Q: What does r2SCAN+rVV10 give for CF3 adsorbed on hydroxylated anatase TiO2(001), with 4.7 terminal OH per nm² (coverage 0.78 per nm², intact) (remark: a self-trapped state could be lower; the gap nearly closes, so it's sensitive to the cell and method; the real surface's reconstruction is left out; at best metastable, as a reacted form is lower in r2SCAN+rVV10; a bond of the surface opens)?
A: The shortest C(adsorbate)-O(surface) bond length is 1.31 Å, the shortest hydrogen bond donated by surface O-H groups, H···F distance is 1.87 Å and the largest change in d(C–F) from the free to the adsorbed molecule is 0.068 Å.